Computed values

[r2SCAN meta-GGA] B3Ir3Ru2 (P-6m2): maximum local moment m_max = 0.58 Bohr magnetons, volume magnetization μ0M = 0.12 T, absolute value of the spin polarization at EF = 7 %
[r2SCAN meta-GGA] O24Si5V14 (P-3m1) (remark: the magnetic order is undecided): maximum local moment m_max = 2.12 Bohr magnetons, volume magnetization μ0M = 0.00 T